DFT results

compound	symmetry	case	functional	V/N [A^3/atom]
ordered Sc0.75In0.25N	R-3m	uniaxial [1-100] strain of +0.75%	CHGNet 0.3.0 (machine-learned potential)	12